{"formula": "lanthanum scandium aluminum oxide LaScAl₂O₆", "sg": "Imm2", "case": "(1 0 0) slab, 10.7 Å slab", "xc": "DFT-LDA", "remark": "doubtful: it includes the strain energy of another functional's geometry", "E_surf [J m⁻²]": 1.5}
{"formula": "strontium cadmium antimonide SrCd₂Sb₂", "case": "(11-20) film, thickness ≈ 9 Å, P substituted for the outermost Sb", "xc": "DFT (PBEsol)", "calculated direct gap Eg,dir [eV]": 0.515}
{"formula": "chalcopyrite lithium gallium telluride", "case": "(1 1 0) slab, 6.8 Å slab", "xc": "DFT (PBE)", "calculated band gap Eg [eV]": 1.8, "expt.": "bulk LiGaTe2 (chalcopyrite, I-42d): band gap = 2.31 eV"}
{"formula": "As1 In3 P2", "sg": "P3m1", "xc": "DFT (PBE)", "cell parameter a [Å]": 4.257, "length of lattice vector c [Å]": 10.43, "density [g cm⁻³]": 4.883, "mean distance to the closest neighbouring atom [Å]": 2.589, "minimum interatomic distance [Å]": 2.574}